Computed values

HSE12s predicts that Sr2RuAlO6 [Fm-3m] (remark: not the ground state) has a computed bandgap of 2.37 eV.
HSE06 predicts that Ca2RuNi2 [Immm] has a computed bandgap of 0.00 eV.
DD-PBE0 predicts that Ga3AlPAs3 [Amm2] (+1.5% biaxial strain in the (001) plane) has a computed bandgap of 1.27 eV.
HSE12s gives HfSnPtSe6 [R3] (at 4.5 GPa) a computed bandgap of 0.74 eV.
evGW0@r2SCAN predicts that ScSbO4 [P21/c] has a computed bandgap of 4.68 eV.
HSE06 gives cinnabar (HgS) a computed bandgap of 1.95 eV. In the lab, HgS (P3221) shows a band gap of 2.1 eV (red form).
PBEsol predicts that Ag2ZnSiSTe3 [Cm] has a computed bandgap of 0.16 eV.
r²SCAN predicts that Sr2YBiO6 [C2/m] has a computed bandgap of 2.67 eV.